First-principles data

a near-interface N-Ga3 dangling bond for Al2O3 on Al0.25Ga0.75N(0001) (1.2 Å inside Al0.25Ga0.75N from interface 2, Al2O3/Al0.25Ga0.75N on the (000-1) N face) was studied in HSE06 hybrid DFT (remark: one site in one model; this method failed its lab check on Si and SiC), where its Et − Ev (0/-1), Al0.25Ga0.75N equals 1.53 eV, its CTL (0/-1) depth below the Al0.25Ga0.75N CBM equals 2.19 eV, its trap energy ET − EV for the 0/-1 transition, with respect to the a-Al2O3 valence band equals 2.56 eV and its thermodynamic transition level (0/-1), energy below the conduction band minimum of amorphous Al2O3 equals 2.88 eV.
Within HSE06 hybrid DFT, an N vacancy near the interface of Si3N4 on the polar faces of Al0.25Ga0.75N (amorphous Si3N4 on Al0.25Ga0.75N(000-1) (N face), interface no. 2, 2.3 Å from the interface into the Si3N4, site with 3 Si nearest neighbours) (remark: one site in one model; one charge is only metastable; the glass itself may hold the carrier; the defect moves or rebonds away from this site; not converged with the cell's size; this method missed its lab check) is found to have an Et − Ev (-2/-3), Al0.25Ga0.75N of 4.06 eV, a CTL (-2/-3) depth below the Al0.25Ga0.75N CBM of -0.34 eV, a trap energy ET − EV for the -2/-3 transition, with respect to the a-Si3N4 valence band of 3.48 eV and a thermodynamic transition level (-2/-3), energy below the conduction band minimum of amorphous Si3N4 of 0.97 eV.